First-principles data

formula	symmetry	system	method	result	observed
Re2Tc5Os2Ge	Amm2	-	r²SCAN	ΔHf -0.06 eV atom⁻¹	-
SnMoN2	P-6m2	-	r2SCAN+rVV10	mean atomic volume 12.0 Å3/atom	-
Mg3Sb2	P4_2/nmc	(101) face	r²SCAN	ionization potential (IP) 4.37 eV	Mg3Sb2 (P-3m1): ionisation energy 3.8 eV (photoemission threshold)
MnMoN	Pmn2_1	double counting: following, bands: r2scan, kelvin: 600	r2SCAN+DMFT at 600 K	share of the density of states projected onto magnetic ions at the poorer gap edge in dynamical mean-field theory (0 if there is no gap or a wide band sets it) 0.00 %	-